MS-B86bl predicts that the neutral Va_Ni defect (13-fold site) in BNi₆Si₂ in P31m, no. 157 (27-atom supercell) has a D(E) averaged from about 0.4 eV below to about 0.4 eV above EF of 0.465 states/eV per atom.
vdW-DF2 predicts that the neutral Va_Bi defect in Bi₂RuZr₆ in P31m, no. 157 (27-atom supercell) has a D(E) averaged from about 0.4 eV below to about 0.4 eV above EF of 1.069 states/eV per atom.
mBEEF gives Co₂GaGe₂ in P3̄m1, no. 164 a D(E) averaged from about 0.4 eV below to about 0.4 eV above EF of 0.374 states/eV per atom.
rVV10 gives the Fe_Pt defect (next to 1 S, 1 Se and 4 Te) in ordered PtS₀.₂₅SeTe₀.₇₅ in P1, no. 1 (substituted fraction x = 1/8) a D(E) averaged from about 0.4 eV below to about 0.4 eV above EF of 0.392 states/eV per atom, a spin polarisation near the Fermi level of -18.26 %, a total magnetic moment per cell of 1.067 Bohr magnetons and a maximum atom-resolved spin moment of 1.059 Bohr magnetons.
r²SCAN+rVV10 predicts that the neutral Va_Pt defect in D019 Co₃Pt in P6₃/mmc, no. 194 (24-atom supercell) has a D(E) averaged from about 0.4 eV below to about 0.4 eV above EF of 0.688 states/eV per atom, a spin polarisation near the Fermi level of -62.55 %, a total magnetic moment per cell of 36.35 Bohr magnetons and a maximum atom-resolved spin moment of 2.064 Bohr magnetons.
r2SCAN predicts that the Fe_Au defect in AlAu in Pnma, no. 62 (dopant: Fe, 6.25%) has a D(E) averaged from about 0.4 eV below to about 0.4 eV above EF of 0.237 states/eV per atom, a spin polarisation near the Fermi level of -7.72 % and a maximum atom-resolved spin moment of 2.080 Bohr magnetons.
r²SCAN+rVV10 gives AgCu2MnSe4 in I-42m a D(E) averaged from about 0.4 eV below to about 0.4 eV above EF of 0.659 states/eV per atom, a spin polarisation near the Fermi level of 26.38 % and a maximum atom-resolved spin moment of 3.711 Bohr magnetons.
vdW-DF-cx gives Cr5NiS8 in P-1 (remark: not the ground state) a D(E) averaged from about 0.4 eV below to about 0.4 eV above EF of 0.556 states/eV per atom, a spin polarisation near the Fermi level of 24.72 % and a maximum atom-resolved spin moment of 2.497 Bohr magnetons.
PBEsol predicts that the neutral Irᵢ defect in BaGe₂IrPt in I4̄m2, no. 119 (25-atom supercell) has a D(E) averaged from about 0.4 eV below to about 0.4 eV above EF of 0.377 states/eV per atom.
optB88-vdW gives I substituting for Se (4-fold site) in BaMgCuSe3 in Cmcm (1 in 18) a D(E) averaged from about 0.4 eV below to about 0.4 eV above EF of 0.671 states/eV per atom.
HSE06 predicts that the Pb_Nb defect (5-fold site) in tetragonal N₃Nb₄ (dopant: Pb, 12.5%) has a D(E) averaged from about 0.4 eV below to about 0.4 eV above EF of 0.322 states/eV per atom.
LDA predicts that the Cd_Ga defect in BaGa₂GeMn in P2/m, no. 10 (substituted fraction x = 1/12) has a D(E) averaged from about 0.4 eV below to about 0.4 eV above EF of 0.410 states/eV per atom.
optPBE-vdW gives BMg₂Pt₆ in Fm3̄m, no. 225 a D(E) averaged from about 0.4 eV below to about 0.4 eV above EF of 0.491 states/eV per atom.
PBEsol predicts that the neutral Ca_Mg defect in Al₂CaMgZn₂ in P3̄m1, no. 164 (36-atom supercell) has a D(E) averaged from about 0.4 eV below to about 0.4 eV above EF of 0.408 states/eV per atom.
HSE12s predicts that α-AuTi has a D(E) averaged from about 0.4 eV below to about 0.4 eV above EF of 0.394 states/eV per atom.
GAM gives AlCo₅NbTi in P4/mmm, no. 123 a D(E) averaged from about 0.4 eV below to about 0.4 eV above EF of 0.630 states/eV per atom, a spin polarisation near the Fermi level of -40.05 % and a maximum atom-resolved spin moment of 1.005 Bohr magnetons.